Simulation summary

Q: What does PBEsol give for Li3Cu [Pm-3m]?
A: The density is 2.378 g cm⁻³, the nearest-neighbor distance averaged over all atoms is 2.752 Å, the a-axis length is 3.891 Å, the mean bond length at the Li site for 12-fold coordination is 2.752 Å and the mean bond length at the Cu site for 12-fold coordination is 2.752 Å.

Task: estimate the PBEsol result for hcp elemental barium [P6_3/mmc].
Answer: density 3.939 g cm⁻³, nearest-neighbor distance averaged over all atoms 4.340 Å, a-axis length 4.344 Å, lattice parameter c 7.085 Å and shortest Ba–X distance (X any atom) 4.340 Å
As measured, Ba (bcc, Im-3m) has a density of 3.62 g/cm³ (293 K).